## pristine p(2×2)-reconstructed Ge(100) with buckled dimers, surface Ge atom (bonded to 3 Ge, and to O of the adsorbate; 3.2 Å below the adsorbate-free surface's top heavy atom) beside reacted O3 (split into O (on Ge) and O2 (on Ge)), coverage 0.78 per nm²
r²SCAN on r²SCAN+rVV10 geometries results
remark: other products may be lower
Bader charge on Ge in the ground state: 0.46 e
Bader charge of Ge with the core hole (hole charge included): 0.25 e